Calculated properties

Calculations on a Zn atom (bonded to 4 O; 3.91 Å from the defect) at an O vacancy holding one H (charge +1; as H on metal; the missing O was bonded to 4 Zn; nearest metals Zn at 1.7 Å, Zn at 2.0 Å, Zn at 2.2 Å, Zn at 2.7 Å and Zn at 3.2 Å) in a-GaZnO (Ga:Zn = 1:2) with r2SCAN meta-GGA (remark: such values missed their lab check; a learned potential made the glass) yield a ⁶⁷Zn NQCC (C_Q) of 24.9 MHz and a quadrupolar asymmetry parameter η$_Q$ of 0.76.
With r2SCAN meta-GGA, we obtain for a Zn atom (bonded to 5 O at 1.98 to 2.19 Å) in amorphous In-Ga-Zn oxide (In:Ga:Zn = 1:3:6) (defect-free, quenched sample 5) (remark: such values missed their lab check; a learned potential made the glass) a ⁶⁷Zn NQCC (C_Q) of 9.7 MHz and a quadrupolar asymmetry parameter η$_Q$ of 0.55.
Calculations on a Zn atom (bonded to 4 O at 1.94 to 2.01 Å) (the lower in coupling of 2 such) in amorphous In-Zn oxide (In:Zn = 1:2) (defect-free, quenched sample 7) with HSE06 on r2SCAN geometries (remark: such values missed their lab check; a learned potential made the glass) yield a ⁶⁷Zn NQCC (C_Q) of -16.1 MHz.
Calculations on a Zn atom (bonded to 4 O; 3.95 Å from the defect) at an O vacancy holding one H (charge +1; as H on metal; the missing O was bonded to 4 Zn; nearest metals Zn at 1.9 Å, Zn at 2.0 Å, Zn at 2.1 Å, Zn at 3.1 Å and Zn at 3.1 Å) in a-InZnO (In:Zn = 1:5) with r2SCAN meta-GGA (remark: such values missed their lab check; a learned potential made the glass) yield a ⁶⁷Zn NQCC (C_Q) of 23.3 MHz and a quadrupolar asymmetry parameter η$_Q$ of 0.58.
With HSE06 on r2SCAN geometries, we obtain for a Zn atom (bonded to 4 O; 2.46 Å from the defect) at interstitial H (charge +1; as a hydroxyl; nearest metals Ga at 2.4 Å, Ga at 2.4 Å, Zn at 2.5 Å, Zn at 2.6 Å and Zn at 2.9 Å) in a-GaZnO (Ga:Zn = 1:1) (remark: such values missed their lab check; a learned potential made the glass) a ⁶⁷Zn NQCC (C_Q) of -25.9 MHz.
Calculations on a Zn atom (neighbours O at 1.98, 2.04, 2.05 and 2.07 Å; nearest metal Ga at 2.86 Å; 2.27 Å from the defect) at an O vacancy (charge +2; the missing O was bonded to 1 In, 1 Ga and 2 Zn; nearest metals Zn at 2.1 Å, Zn at 2.3 Å, In at 2.4 Å, Ga at 2.4 Å and Zn at 3.3 Å) in amorphous multicomponent oxide with In, Ga and Zn cations in a mole ratio of 2:1:3 with r2SCAN meta-GGA (remark: such values missed their lab check; a learned potential made the glass) yield a ⁶⁷Zn NQCC (C_Q) of 46.9 MHz and a quadrupolar asymmetry parameter η$_Q$ of 0.15.
Calculations on a Zn atom (neighbours O at 1.92, 1.97 and 1.98 Å; H at 1.66 Å; nearest metal Zn at 2.52 Å; 1.66 Å from the defect) at interstitial H (charge -1; as H on metal; nearest metals Zn at 1.7 Å, Zn at 1.7 Å, Ga at 2.9 Å, Zn at 3.2 Å and Zn at 3.2 Å) in a-GaZnO (Ga:Zn = 1:5) with LAK on r2SCAN geometries (remark: such values missed their lab check; a learned potential made the glass; usually not the lowest form at this charge) yield a ⁶⁷Zn NQCC (C_Q) of -15.4 MHz and a quadrupolar asymmetry parameter η$_Q$ of 0.78.
With LAK on r2SCAN geometries, we obtain for a Zn atom (bonded to 4 O; 2.93 Å from the defect) at an O vacancy holding one H (charge -1; as H on metal; the missing O was bonded to 1 In and 3 Zn; nearest metals Zn at 1.9 Å, Zn at 2.1 Å, Zn at 2.1 Å, In at 2.2 Å and Zn at 3.1 Å) in a-InZnO (In:Zn = 1:3) (remark: such values missed their lab check; a learned potential made the glass; it may ionize in a larger cell; metals trap two of the electrons, and in HSE06 such forms are almost never as stable as charge +1) a ⁶⁷Zn NQCC (C_Q) of 16.6 MHz.
Calculations on a Zn atom (bonded to 4 O; to 5 O without the defect; 2.29 Å from the defect) at an O vacancy (charge +2; the missing O was bonded to 1 In, 1 Ga and 2 Zn; nearest metals In at 2.2 Å, Zn at 2.3 Å, Ga at 2.5 Å, Zn at 2.6 Å and In at 3.6 Å) in amorphous multicomponent oxide with In, Ga and Zn cations in a mole ratio of 3:2:1 with r2SCAN meta-GGA (remark: such values missed their lab check; a learned potential made the glass; includes a lasting rearrangement of the glass) yield a ⁶⁷Zn NQCC (C_Q) of 18.2 MHz and a quadrupolar asymmetry parameter η$_Q$ of 0.18.
With LAK on r2SCAN geometries, we obtain for a Zn atom (bonded to 3 O; to 4 O without the defect; 2.14 Å from the defect) at an O vacancy with two H 3.4 and 5.8 Å away (charge +2; as one H on metal and a hydroxyl; the missing O was bonded to 2 Ga and 1 Zn; the metals nearest to the vacant site are Ga at 1.7 Å, Ga at 2.0 Å, Zn at 2.2 Å, Ga at 3.3 Å and Zn at 3.4 Å) in amorphous Ga-Zn oxide (Ga:Zn = 2:1) (remark: such values missed their lab check; a learned potential made the glass; includes a lasting rearrangement of the glass) a ⁶⁷Zn NQCC (C_Q) of 52.3 MHz.
With r2SCAN meta-GGA, we obtain for a Zn atom (bonded to 4 O at 1.93 to 2.05 Å) in a-GaZnO (Ga:Zn = 5:1) (quenched structure 4, no defects) (remark: such values missed their lab check; a learned potential made the glass) a ⁶⁷Zn NQCC (C_Q) of -9.7 MHz and a quadrupolar asymmetry parameter η$_Q$ of 0.49.
With HSE06 on r2SCAN geometries, we obtain for a Zn atom (bonded to 4 O; 3.48 Å from the defect) at interstitial H (charge +1; as a hydroxyl; nearest metals Ga at 2.5 Å, Ga at 2.5 Å, In at 2.8 Å, In at 2.8 Å and Ga at 3.2 Å) in InGaZnO$_4$ in the amorphous phase (remark: such values missed their lab check; a learned potential made the glass; includes a lasting rearrangement of the glass) a ⁶⁷Zn NQCC (C_Q) of 16.5 MHz.
Calculations on a Zn atom (bonded to 4 O; 3.46 Å from the defect) at interstitial H (charge -1; as H on metal; nearest metals Zn at 1.7 Å, In at 1.9 Å, Zn at 2.8 Å, Zn at 3.0 Å and Zn at 3.4 Å) in a-InZnO (In:Zn = 2:1) with HSE06 on r2SCAN geometries (remark: such values missed their lab check; a learned potential made the glass; usually not the lowest form at this charge; includes a lasting rearrangement of the glass) yield a ⁶⁷Zn NQCC (C_Q) of -27.3 MHz.
With LAK on r2SCAN geometries, we obtain for a Zn atom (bonded to 4 O; 3.18 Å from the defect) at interstitial H (charge +1; as a hydroxyl; nearest metals In at 2.5 Å, In at 2.6 Å, In at 2.7 Å, Ga at 2.7 Å and Zn at 3.0 Å) in amorphous In-Ga-Zn oxide (In:Ga:Zn = 5:1:6) (remark: such values missed their lab check; a learned potential made the glass) a ⁶⁷Zn NQCC (C_Q) of -18.4 MHz.